Calculated properties

a free-standing (001) film of 6 cation layers cut from polar orthorhombic (Pca21) ZrO2, polar axis c, with 2 × (O replaced by 2 F) on each face per 27 Å² cell, faces named by its polarization as cut by r2SCAN+rVV10 (remark: not checked against measurements; the film left that phase as it relaxed, and what it became depends on the search; the k-mesh can miss a band edge) → IE (positive polar face) 7.91 eV, ionization potential of the negatively polarized surface 7.91 eV, electron affinity (EA) on the face with positive polarisation charge 3.46 eV, EA of the negatively polarized surface 3.46 eV, calculated bandgap energy (counting any surface states) 4.5 eV
a free-standing (001) film of 6 cation layers cut from polar orthorhombic (Pca21) HfO2, polar axis c, with 1 × (F⁻ added on the positive face and H⁺ added on the negative face) per 26 Å² cell by HSE06 on r2SCAN+rVV10 geometries (remark: not checked against measurements; sensitive to the arrangement of H; the k-mesh can miss a band edge) → IE (positive polar face) 7.12 eV, ionization potential of the negatively polarized surface 7.14 eV, electron affinity (EA) on the face with positive polarisation charge 2.10 eV, EA of the negatively polarized surface 2.12 eV, calculated bandgap energy (counting any surface states) 5.0 eV